Calculated properties

2×1 reconstruction of the clean Si(001) surface, reaction SiH2(g) → SiH2* (addition to dangling bonds; the Si atom bridges the two sites) at neighbouring atoms of two dimers in one row (bare Si and bare Si), surface supercell of 2.36 nm²
functional: r2SCAN+rVV10
remark: a structure isn't fully relaxed; one of the step's bonds has already formed
zero-point correction to the adsorption energy before reaction: 0.16 eV

bare Ir(111), etch step O3(g) → O (on 1 Ir) + O2 (on 2 Ir) (O3 breaking its O-O bond), 1.02 nm² cell
functional: r2SCAN+rVV10
zero-point correction to the adsorption energy before reaction: 0.04 eV